Formula; Space group; Theory; Conduction-band effective mass [m₀]
orthorhombic H5NCl2; No. 44; r2SCAN+rVV10; 0.46